Simulation summary

According to r²SCAN+rVV10, ZrIBr in #12 has a m*$_{e}$ along the lightest axis of 0.42 m_0, an electron density-of-states effective mass of 5.06 m_0, a splitting between the lowest and next conduction bands at the conduction band minimum of 0.95 eV, a closest approach in energy of the next band to the lowest conduction band in the vicinity of the CBM of 0.66 eV, a hole effective mass in the lightest direction of 0.76 m_0 and a highest hole effective mass in any crystal direction of 1.40 m_0.
According to r2SCAN meta-GGA, ThSb$_{2}$ in #129 has an integrated solar absorptance A$_{sol}$ of an optically flat surface of 49 %, a Q$_{LSP}$ (−ε′/ε″) at 300 nm of 0.00, a R at 300 nm of 45 %, a light transmittance τ$_{v}$ of a layer of thickness 10 nm under daylight illumination of 28 % and a reflectance difference between polarizations at 300 nm of 1 points.
At the PBE0 level, Th$_{2}$Si(P$_{2}$O$_{7}$)$_{3}$ in #11 shows a calculated direct band gap of 7.96 eV and a D$_{calc}$ of 3.61 g/cm3.
At the r²SCAN+rVV10 level, NaCu3TiSe4 in P-43m shows a net magnetic moment μ of 0.00 μB per atom.